formula; symmetry; case; functional; result
tantalum phosphide(001) surface; No. 109; -; DFT-r2SCAN; adsorption energy of whole NH3 in r2SCAN -1.49 eV
Hg-Pb compound HgPb4; No. 166; (0001) surface plane; DFT-r2SCAN; work function 3.86 eV
Sc3IrO6; R-3; Mg on Sc's site; r²SCAN, against HSE06's band edges; "defect's acceptor level, above the valence-band top 0.82 eV; defect's deepest level, from the nearer band edge 0.82 eV"
CaSbF5; No. 9; -; DFT-r2SCAN; volume 16.6 Å³ per atom
Ba-Mg-Cu compound Ba2MgCu2; No. 166; (0001) surface plane; DFT-r2SCAN; surface energy 0.17 J/m²
ZrMoO4; I41/amd; -; HSEsol; "largest atomic moment 1.24 μB; magnetisation 0.00 T; lead of parallel spins over the best other order -3 meV per magnetic atom"
YMgSn2; I-42m; (101) surface; DFT-r2SCAN; surface energy 0.92 J/m²
Fe6Ge2Si; P-62m; -; DFT-r2SCAN; theoretical band gap 0.00 eV